DFT results

S substituting for Se (site 3 of 3) in ZrMoSe3Te (space group P3m1) (1 in 12) was studied in HSE06 (remark: doubtful: it includes the strain energy of another functional's geometry), where its substitutional energy equals -0.4 eV.
Within MACE-MPA-0 (machine-learned potential), Zn at the Cd position (site 2 of 3) in ScCd3InO6 (space group R3m, rhombohedral) (1 in 12) is found to have a substitutional energy of -0.8 eV.
Within r²SCAN+SOC, Na at the Nb position (12-fold site) in Nb5Te4 (space group I4/m, tetragonal) (1 in 15) is found to have a substitutional energy of 2.0 eV.
Ga substituting for In in Ni3InSn2 (space group P6/mmm) (1 in 6) was studied in r2SCAN, where its substitutional energy equals 0.0 eV.
Co at the Cu position in CuO (cupric oxide) (space group P42/mmc, tetragonal) (1 in 16) was studied in HSE06 (remark: doubtful: it includes the strain energy of another functional's geometry), where its substitutional energy equals -10.7 eV.
Within MACE-MPA-0 (machine-learned potential), Cl at the S position (site 3 of 3) in ordered ZnS0.6Te0.4 (space group R3m, rhombohedral) (1 in 12) is found to have a substitutional energy of 0.3 eV.
Cd substituting for Ag in CaAg2Se2 (space group P-3m1) (1 in 12) was studied in r2SCAN, where its substitutional energy equals 0.6 eV.
Sc at the Y position in CaYRh4Ge4 (space group P4/mmm, tetragonal) (1 in 4) was studied in HSE06, where its substitutional energy equals 0.8 eV.
Within r²SCAN+SOC, Y at the La position in La2PbI2 (space group P-3m1, trigonal) (1 in 14) (remark: doubtful: it includes the strain energy of another functional's geometry) is found to have a substitutional energy of 0.4 eV.
Within PET-MAD-S 1.6 (machine-learned potential), Ir substituting for Y in M'-YTaO4 (space group P2/c) (1 in 4) is found to have a substitutional energy of 10.2 eV.
Within PBEsol, Cd at the Ca position in Ca4GeP (space group P4/mmm, tetragonal) (1 in 16) is found to have a substitutional energy of 1.1 eV.
Hg substituting for Al in Mg4AlSn (space group P4/mmm) (1 in 4) was studied in PET-OMat-S (machine-learned potential), where its substitutional energy equals -0.8 eV.
Zr substituting for Y in Y3Ni6Al2 (space group Im-3m) (1 in 12) was studied in GAM (remark: doubtful: it includes the strain energy of another functional's geometry), where its substitutional energy equals -0.2 eV.
Within HSE06, Si at the O position (4-fold site) in PbO2 (lead dioxide) (space group Pnma, orthorhombic) (1 in 16) is found to have a substitutional energy of -5.1 eV.
Within AM05, Zn at the Al position in MoSi2-type Au2Al (1 in 16) (remark: doubtful: it includes the strain energy of another functional's geometry) is found to have a substitutional energy of 0.6 eV.
Within PET-OMAD-S (machine-learned potential), Sc at the Ca position in ordered Sr0.5Ca0.5Si2 (space group P-3m1, trigonal) (1 in 4) is found to have a substitutional energy of 0.4 eV.